At the transition-state theory on r2SCAN+rVV10 level, the etch step (*Ge)2(*GeH)GeCl + HF(g) → (*Ge)2GeClF + *GeH2 (HF breaking the Ge-Ge dimer bond) on Ge(100)-(2×1), with one H on each dimer atom (1.28 nm² cell) (remark: this method missed its lab check on barriers) shows a log10 of the rate of crossing the barrier in s⁻¹ (from the gas at 1 Torr, per free site, 25 °C) of -15.1, a log10 of the rate of crossing the barrier in s⁻¹ (from the gas at 1 Torr, per free site, 250 °C) of -7.2, a log10 of the rate of crossing the barrier in s⁻¹ (from the gas at 1 Torr, per free site, 600 °C) of -2.9, a log10 of the rate constant of crossing the barrier in s⁻¹ (from the adsorbed state, 25 °C) of -11.7, a log10 of the rate constant of crossing the barrier in s⁻¹ (from the adsorbed state, 250 °C) of -1.3 and a log10 of the rate constant of crossing the barrier in s⁻¹ (from the adsorbed state, 600 °C) of 4.2.